DFT results

Formula	Space group	System	Functional	Ground-state Bader charge of N [e]	Δq_Bader(N) relative to the pristine bulk [e]
beta-Si3N4	P63/m	Pb on Si's site, charge -2, atom: N with 2 Si at 1.67 Å and 1 Pb at 2.23 Å, 2.0 Å from the defect	r2SCAN meta-GGA	-2.12	0.19